Simulation summary

LDA gives In1 S1 Tl1 (Cmcm) (-2.4% biaxial strain in the (001) plane) a density of electronic states g(E) within roughly 0.2 eV on either side of the Fermi level of 0.194 states/eV per atom, an E<sub>strain</sub> of 10.54 meV atom⁻¹ and a half-trace of the in-plane stress tensor (compression negative) of -2.966 GPa.